r2SCAN predicts that Pt9WMg2 in P4/mmm has a TDDFT absorption depth at 30.4 nm of 10.9 nm, a TDDFT absorption depth at 58.4 nm of 5.0 nm, a reflectance at a wavelength of 30.4 nm from time-dependent density functional theory of 1.85 %, a reflectance at a wavelength of 58.4 nm from time-dependent density functional theory of 20.9 % and a ratio of the absorption depth at 30.4 nm to that at 58.4 nm of 2.19.

r2SCAN gives SnHf3 in I4/mmm a majority-minus-minority spin polarisation of the current of 0.00 %, a ħω_p (minimum over directions) of 3.48 eV, a free-carrier plasma frequency along the direction where it is highest of 4.14 eV, a ρλ product of 16.4 10⁻¹⁶ Ω m², a ρλ along the best axis of 15.6 10⁻¹⁶ Ω m² and a worst-axis ρλ product of 18.3 10⁻¹⁶ Ω m².

r2SCAN gives Zr3N in R-3c an energy width of the hyperbolic regime of 0.00 eV, a CIE 1976 a,b chroma of 4, a L* value of 77.7, a red–green coordinate a* of 1, a CIE 1976 colour parameter b* of 4 and a smallest principal plasma frequency ħω_p of 2.73 eV.

HSE06 gives In2Se2S in P61 a calculated smallest direct band-gap energy E_g,dir of 2.20 eV.